SiAsS [P2221, No. 17], (010) facet by band alignment (HSE06, as a correction to r2SCAN+rVV10) -> margin for making hydrogen at pH 7 by HSE06 0.58 eV, margin for making oxygen at pH 7 by HSE06 0.96 eV, limiting margin for splitting neutral water by HSE06 at the most stable face 0.58 eV
SiAsSe [Pnna], (100) surface, against: water by band alignment (HSE06, as a correction to r2SCAN+rVV10) -> margin for making hydrogen at pH 7 by HSE06 0.83 eV, margin for making oxygen at pH 7 by HSE06 0.67 eV, limiting margin for splitting neutral water by HSE06 at the most stable face 0.67 eV